First-principles data

Calculations on the reaction Zn-O + CH3OH → Zn-OCH3 + H-O of one molecule with one Zn-O bond in amorphous InGaZnO4 network (at one 1.97 Å bond picked for a low transition state, with the attacked Zn bonded to 4 O, and the leaving O to 2 Zn and 2 In at angles of 84°, 113° and 166° to the bond) with transition-state theory on r²SCAN+rVV10 (remark: not checked against measurements; a learned potential made the glass; other bonds change too; the search is unsure in glasses with a metal; the highest of 2 saddles; rough, as the saddle's unstable mode wasn't resolved; a higher saddle may lie on the way; no tunnelling or back reaction) yield a log10 of the rate per bond in s⁻¹ (in equilibrium with the gas at 1 bar, 400 °C) of -3.8 and a log10 of the rate per bond in s⁻¹ (in equilibrium with the gas at 1 bar, 900 °C) of -0.9.